At the PBE level, lanarkite-type Pb₂MoO₅ shows an average distance between Mo and its 4 nearest neighbours of 1.783 Å.